Calculated properties

| Crystal | Symmetry | Case | Theory | Remark | Result |
|---|---|---|---|---|---|
| C4 Cl3 Co1 Ge1 O4 | R3 | external pressure of 1 GPa | optB88-vdW | - | average volume per atom 17.6 Å³ per atom |
| O7 Sb2 Zn2 | C2/m | +2.4% [001] uniaxial strain | r2SCAN | - | hole effective mass (harmonic mean over directions) 2.950 m₀; energy relative to the unstrained structure 0.590 meV per atom; uniaxial tensile stress (negative in compression) 0.957 GPa |
| Co1 Fe4 Ga5 | P4/mmm | - | PBEsol | - | N(E) within ~0.2 eV of E_F 0.972 states/eV per atom; spin polarisation of the electronic states near the Fermi level -66.42 %; maximum spin magnetic moment on a single atom 0.770 μB; magnetocrystalline anisotropy per atom (positive favours an easy axis over an easy plane) -0.006 meV per atom; MAE per unit volume (positive for easy-axis anisotropy) -0.089 MJ/m³; local orbital moment on the most magnetic species 0.034 μB |
| Bi1 Li1 | P6_3/mmc | - | LDA | doubtful | N(E) within ~0.2 eV of E_F 0.367 states/eV per atom |
| Ti2TaMoGe2 | Pmc21 | - | PET-OMat-S (machine-learned potential) | - | formation enthalpy -0.50 eV per atom |
| orthorhombic silicon disulfide | - | biaxially strained by -1.5% in the (010) plane | HSE06+D3 | - | computed band gap 4.00 eV |
| Al1 Cr1 Hf1 Ru1 | F-43m | biaxially strained by +1.6% in the (111) plane | PBEsol | doubtful: the k-mesh, or the interpolation on it, may be too coarse | magnetization M 0.75 Bohr magnetons per atom |
| Al5 Ni1 Ru4 | C2/m | -3% [010] uniaxial strain | r2SCAN+rVV10 | - | N(E) within ~0.2 eV of E_F 0.443 states/eV per atom; energy relative to the unstrained structure 12.02 meV per atom; uniaxial tensile stress (negative in compression) -9.938 GPa |
| Co5Pd3 | Pmm2 | - | PBEsol | - | magnetization M 1.24 Bohr magnetons per atom |
| MoNi4 | I4/m | -2% biaxial strain in the (110) plane | PBEsol | - | N(E) within ~0.2 eV of E_F 0.967 states/eV per atom; energy relative to the unstrained structure 11.11 meV per atom; mean in-plane stress (negative in compression) -8.077 GPa |
| Bi2 Ca1 Mg1 Rb2 | P-4m2 | - | PBEsol | doubtful | mean electronic dielectric constant ε_∞ 8.995; static refractive index n(0) averaged over directions 2.999 |
| Ga4 In1 P4 Sb1 | Imm2 | - | HSE06 | - | computed direct band gap 0.909 eV |
| Y5O7 | C2/m | +3% uniaxial strain along [010] | PBEsol | - | N(E) within ~0.4 eV of E_F 0.156 states/eV per atom; energy relative to the unstrained structure 8.940 meV per atom; uniaxial tensile stress (negative in compression) 7.095 GPa |
| MgCd2Hg2Te5 | I-4m2 | +2% uniaxial strain along [001], other dimensions held | r2SCANh | - | computed band gap 0.99 eV |
| N1 Sn1 Ti2 | P6_3/mmc | - | r2SCAN | - | length of lattice vector a 3.158 Å; lattice constant c 13.43 Å; density ρ 6.541 g/cc; mean nearest-neighbour (NN) spacing 2.315 Å; shortest bond length from N to its first coordination sphere 2.109 Å; maximum first-shell bond length around nitrogen 2.109 Å |
| Al3 Ru2 | I4/mmm | -0.75% [100] uniaxial strain | PBEsol | - | energy relative to the unstrained structure 0.671 meV per atom; uniaxial tensile stress (negative in compression) -2.132 GPa |
| Pb2 S3 Sn1 | Pmmn | biaxially strained by +0.5% in the (001) plane | sX-LDA | - | computed direct band gap 0.891 eV |
| CaCo2Ga2 | I4/mmm | - | MS0 | - | average volume per atom 16.2 Å³ per atom |
| Ni2 Ru1 Si5 Ti2 | I4mm | I4mm configuration, 56% heteroatomic pairs | r2SCAN | - | N(E) within ~0.4 eV of E_F 0.441 states/eV per atom; energy relative to the P4/mmm ordering 10.93 meV per atom |
| Cd4SiGe3N8 | P-4 | - | r2SCAN | - | hole effective mass (harmonic mean over directions) 1.153 m₀ |
| CsCl-type iron monosilicide | - | +1.5% biaxial strain parallel to (111), zero out-of-plane strain | vdW-DF3-opt2 | doubtful: the k-mesh, or the interpolation on it, may be too coarse | N(E) within ~0.2 eV of E_F 0.368 states/eV per atom; average Fermi velocity 1.692 10⁵ m/s |
| Al1 Sn1 Ti4 | P-6m2 | - | LAK | - | computed band gap 0.00 eV |
| Ag1 Au1 In4 La2 | Amm2 | - | PET-OMat-S (machine-learned potential) | - | formation enthalpy -0.52 eV per atom |
| Ir2 O8 Ru1 W1 | Cmm2 | +2% [100] uniaxial strain | PBEsol | - | average volume per atom 10.9 Å³ per atom |